First-principles data

trigonal Ga3P2As (#156) by r²SCAN+rVV10 -> arithmetic mean of the Voigt and Reuss shear moduli 54.40 GPa, VRH-averaged elastic modulus E 134.5 GPa, elastic modulus C11 167.7 GPa, elastic modulus C12 47.84 GPa, elastic modulus C13 39.17 GPa
orthorhombic PdPtGeSi (#31) by PET-OMat-S (machine-learned potential) -> arithmetic mean of the Voigt and Reuss shear moduli 51.49 GPa, VRH-averaged elastic modulus E 137.8 GPa
wurtzite GaP (P63mc) by PET-OMAD-S (machine-learned potential) -> arithmetic mean of the Voigt and Reuss shear moduli 44.38 GPa, VRH-averaged elastic modulus E 111.7 GPa, elastic modulus C11 141.3 GPa, elastic modulus C12 53.40 GPa, elastic modulus C13 34.93 GPa, elastic modulus C33 165.2 GPa [experimental value: GaP (F-43m): shear modulus = 56.5 GPa, Young's modulus = 139 GPa (polycrystal, 298 K)]
monoclinic Zn2HfTiO6 (#12) by MACE-MPA-0 (machine-learned potential) -> arithmetic mean of the Voigt and Reuss shear moduli 71.80 GPa, VRH-averaged elastic modulus E 183.2 GPa
hexagonal ordered Ta0.5Nb0.5N (#174) by MACE-MPA-0 (machine-learned potential) -> arithmetic mean of the Voigt and Reuss shear moduli 95.55 GPa, VRH-averaged elastic modulus E 263.0 GPa, elastic modulus C11 468.4 GPa, elastic modulus C12 312.6 GPa, elastic modulus C13 263.5 GPa, elastic modulus C33 573.3 GPa
trigonal ordered CdS0.5Se0.5 (#156) by GGA-PBE -> arithmetic mean of the Voigt and Reuss shear moduli 15.61 GPa, VRH-averaged elastic modulus E 42.32 GPa, elastic modulus C11 71.02 GPa, elastic modulus C12 40.69 GPa, elastic modulus C13 34.38 GPa
ScCu2GaO4 (P-3m1) by GGA-PBEsol -> arithmetic mean of the Voigt and Reuss shear moduli 50.19 GPa, VRH-averaged elastic modulus E 135.8 GPa, elastic modulus C11 215.7 GPa, elastic modulus C12 80.65 GPa, elastic modulus C13 109.0 GPa
cubic perovskite PbSnO3 (Pm-3m) by PET-OMAD-S (machine-learned potential) -> arithmetic mean of the Voigt and Reuss shear moduli 80.78 GPa, VRH-averaged elastic modulus E 206.7 GPa, elastic modulus C11 282.9 GPa, elastic modulus C12 92.46 GPa, elastic modulus C44 72.38 GPa, VRH Poisson's ratio 0.279